Simulation summary

Calculations on the CaPbF4 (010) surface (No. 11) (7.5 Å film) with PBEsol+D3 yield an electron affinity (EA) of 1.8 eV.
Calculations on an atomically thin sheet of γ-ZnCl2 (1 layer) with vdW-DF-cx yield an electron affinity (EA) of 3.3 eV.
When TiO2 (phase not stated) is measured, the electron affinity is 3.9 eV. Calculations on the TiO2-B (100) surface (11.7 Å film) with DFT (PBE) yield an electron affinity (EA) of 4.7 eV.
With DFT-LDA, we obtain for the In2Ga2PAs3 (11-20) surface (No. 160) (10.2 Å film) an electron affinity (EA) of 4.4 eV.
With r2SCAN+rVV10, we obtain for an atomically thin sheet of MnBi2Se2Te2 (No. 160) (2 layers) (remark: doubtful) an electron affinity (EA) of 3.9 eV.
With PBE+D3, we obtain for the GeSnO4 (001) surface (No. 14) (7.7 Å film) an electron affinity (EA) of 6.0 eV.
In the lab, Si3N4 (amorphous) shows an electron affinity of 2.1 eV. Calculations on the β-Si3N4 (0001) surface (7.3 Å film) with PBE+D3(BJ) yield an electron affinity (EA) of 4.0 eV.
Calculations on a neutral vacancy on the S sublattice (site 1 of 3) in a sheet of Bi2Sb2SeS3Te2 (20-atom cell) with WC (remark: doubtful) yield an electron affinity (EA) of 4.5 eV.
Calculations on a neutral vacancy on the Sn sublattice in a sheet of SnSe2 (under +0.5% of biaxial strain in its plane, 36-atom cell) with DFT (PBE) yield an electron affinity (EA) of 5.3 eV.
Calculations on the double perovskite Cs2NaInCl6 (110) surface (7.4 Å film) with DFT (PBEsol) yield an electron affinity (EA) of 3.6 eV.
Calculations on the Zn2STe (11-20) surface (No. 160) (4.0 Å film) with DFT (PBE) yield an electron affinity (EA) of 2.6 eV.
With r2SCAN meta-GGA, we obtain for the (110) surface of hafnon (HfSiO4) (9.4 Å film) an electron affinity (EA) of 3.1 eV.